Calculated properties

DD-PBE0 on HSE06 geometries run on monoclinic ZrO2 (P21/c), Cl on O's site next to Sc on Zr's site, charge +1, spin 1/2, on the O site with 3 Zr at a mean 2.09 Å, about C1 symmetry, nucleus: Cl with 3 O at 2.40 to 2.73 Å, 1 Sc at 2.41 Å and 3 Zr at 2.54 to 3.09 Å, part of the defect, 2.4 Å from the atom with the most spin (remark: this charge is never the stable one; the isotropic part lacks core polarization) finished: isotropic ³⁵Cl hyperfine coupling a = 64.4 MHz, axial ³⁵Cl hyperfine coupling b (A∥ = a + 2b) = 23.9 MHz